- Ca4NBiTe (space group Cmcm): DFT (PBEsol) lowest optical phonon at the zone centre (negative if imaginary) 62.89 cm⁻¹
- ordered MgSe0.4Te0.6 (space group I-4m2): PET-OMAD-S (machine-learned potential) lowest optical phonon at the zone centre (negative if imaginary) 36.50 cm⁻¹
- Ag2Si (space group Immm): DFT-LDA (remark: without LO-TO splitting) highest zone-center phonon 179 cm-1
- MgYZnGa (space group F-43m), lattice parameters set to MgYAuGa values: WC calculated band gap 0.00 eV